DFT results

* vacancy-ordered double perovskite Rb2PdCl6 in Fm-3m: r2SCAN+rVV10 shifted to the HSE06 gap direct absorption at 589 nm 0.00 per μm, efficiency of an ideal solar cell 0.5 μm thick by direct absorption 6.2 %
* TaTl3Po4 in I-43m: r2SCAN+rVV10 shifted to the HSE06 gap direct absorption at 589 nm 16 per μm, efficiency of an ideal solar cell 0.5 μm thick by direct absorption 21.4 %
* Ra2ZnIrO6 in Fm-3m: r2SCAN shifted to the HSE06 gap direct absorption at 589 nm 2.5 per μm, efficiency of an ideal solar cell 0.5 μm thick by direct absorption 21.6 %
* vacancy-ordered double perovskite Cs2PdBr6 in Fm-3m: r2SCAN+rVV10 shifted to the HSE06 gap direct absorption at 589 nm 3.8 per μm, efficiency of an ideal solar cell 0.5 μm thick by direct absorption 14.8 %
* Rb3NbPo4 in I-43m: r2SCAN shifted to the HSE06 gap + spin-orbit coupling direct absorption at 589 nm 19 per μm, efficiency of an ideal solar cell 0.5 μm thick by direct absorption 31.0 %